Calculated properties

Crystal, Space group, Case, Method, Remark, Result
γ-Ge3N4, Fd-3m, "Sn substituting for Ge (6-fold site), 1 in 12", DFT-PBEsol, doubtful, substitution energy 1.1 eV
Ga3NPAs, Cm, -, DFT-PBE, -, density of states within about 0.4 eV of the Fermi level 0.029 states/eV per atom
CoCuAl, F-43m, "Cd substituting for Al, 1 in 8", DFT-PBE, doubtful, density of states within about 0.4 eV of the Fermi level 1.123 states/eV per atom; spin polarisation near the Fermi level -50.72 %; net spin moment of the cell 6.318 μB
CoNiSi4, I41/amd, "(110) facet, 3.8 Å thick layer", DFT-PBEsol, -, density of states within about 0.2 eV of the Fermi level 0.502 states/eV per atom
CuNi3Sn2, -, "(001)-cut slab, t_film ≈ 13 Å, surface ∥ parent {001}_tet", PBEsol+SOC, -, work function 4.5 eV
Al2InGaSb4, P-42m, -, DFT-r2SCAN, -, hole mass (harmonic mean over directions) 0.134 m_e; energy of mixing from Al3InSb4 and InGa3Sb4 in the P-43m structure 1.956 meV/atom
PdSe2, Pa-3, -, DFT (LDA), -, density of states within about 0.4 eV of the Fermi level 0.548 states/eV per atom
Hf3SSe5, P3m1, "neutral vacancy on the Se sublattice (site 3 of 5), 63-atom supercell, elemental reference states", PET-OMat-S+D3(BJ) (machine-learned potential), -, defect formation energy 3.0 eV